Computed values

(110)-oriented SrCaO2 surface (No. 123), slab thickness = 22.3 Å by LDA -> theoretical min. direct gap 3.040 eV
(10-10)-oriented VGaO3 surface (No. 194), slab thickness = 10.9 Å by HSE06 -> magnetization M 0.40 Bohr magnetons per atom